According to r²SCAN+U, Ac2FeO6Zn [C2/m] has a Fermi-level DOS projected onto Zn 3d orbitals (per eV per Zn atom) of 0.058, a Fermi-level DOS projected onto Fe 3d orbitals (per eV per Fe atom) of 0.21, a Fermi-level DOS projected onto Ac 6d orbitals (per eV per Ac atom) of 0.004, a Fermi-level DOS projected onto Ac 5f orbitals (per eV per Ac atom) of 0.004 and a Fermi-level DOS projected onto O 2p orbitals (per eV per O atom) of 0.14.